Computed values

| Compound | Symmetry | Method | Remark | Result |
|---|---|---|---|---|
| Cu3Mn | R-3m | PBEsol+DMFT | not the ground state | largest lasting moment of a d shell in the paramagnet 3.506 μB; largest instantaneous moment of a d shell 3.643 μB |
| PtIr2 | P-3m1 | DFT (r2SCAN) | - | phonon-limited resistivity at 300 K 7.9 μΩ cm |